We ran r²SCAN on Ir4Sb4Se3S [R3] (on the lattice of Ir4Bi4Se3S) and found that its lowest q = 0 optical phonon frequency ν_opt (minus sign if imaginary) is 97.99 cm-1.

When monoclinic AlGaP₂O₈ [Cm] is calculated with r²SCAN, the E_f is -2.24 eV atom⁻¹.

When Ag3SO4F [P-43m] is calculated with r²SCAN, the average volume per atom is 13.8 Å^3/atom.

We ran optB88-vdW on tetragonal AuAg₂Zn [I4/mmm] and found that its average DOS within approximately ±0.2 eV of the Fermi level is 0.281 states/eV per atom and its mean Fermi speed is 12.71 10⁵ m/s.

We ran GGA-PBEsol on BaSc2Zn2 [Cmmm] and found that its average volume per atom is 25.7 Å^3/atom.

We ran MACE-MPA-0 (machine-learned potential) on rhombohedral Ba₂LaTaO₆ [R-3] (uniaxially strained by +1.6% along [1-100]) (remark: doubtful: the cells may differ in a second way, such as a distortion that only some of them made, so their differences needn't come from the stated change) and found that its E(ε) − E(0) is 0.580 meV atom⁻¹ and its stress along the uniaxial loading direction (positive for tension) is 1.733 GPa.

When TiSiC2 [P-4m2] (+2% uniaxial strain along [001]) is calculated with GGA-PBEsol, the lowest q = 0 optical phonon frequency ν_opt (minus sign if imaginary) is 129.9 cm-1.

When cubic Ca₆HfSe₂S₆ [Fm-3m] is calculated with HSE, the unit cell dimension a is 11.46 Å, the ρ is 3.393 g/cc and the average nearest-neighbor distance is 2.736 Å.